First-principles data

| Formula | Case | Theory | Remark | Result |
|---|---|---|---|---|
| 180° domain wall on the (010) plane of Pca2_1 Zr0.875Ti0.125O2 | tetragonal distortion pattern reversed across the wall, polar layers aligned, Pbca-like at the wall, single random configuration of 168 sites | r2SCAN+rVV10 | not checked against measurements | wall energy -2 mJ/m²; mean barrier for the wall to move one step, held flat (with oxygen crossing the cation plane) 173 mJ/m² |
| 180° polarization domain wall on (11-20) in wurtzite-structure Zn0.833Be0.167O | armchair IDB, one randomly generated alloy supercell, N = 240 sites | LDA on r2SCAN+rVV10 geometries | not checked against measurements | wall energy 244 mJ/m²; mean barrier for the wall to move one step, held flat 166 mJ/m² |